Computed values

compound  method  result
Ga<sub>0.125</sub>Al<sub>0.875</sub>Sb/AlSb heterostructure, pseudomorphic on GaSb(001)  HSE06 + spin-orbit coupling  conduction band offset of AlSb with respect to Ga0.125Al0.875Sb 0.00272 eV; valence band offset of Ga0.125Al0.875Sb with respect to AlSb 0.0594 eV; theoretical band gap E<sub>g</sub> of Ga0.125Al0.875Sb 1.39 eV; theoretical band gap E<sub>g</sub> of AlSb 1.46 eV
Pm-3m Na3OCl(100) on P4/nmm BaZrN2(001)  r2SCAN+rVV10  work of separation per unit area 0.822 J m⁻²; shortest nearest-neighbour distance across the interface 2.39 Å; dipole potential step across the interface 0.649 eV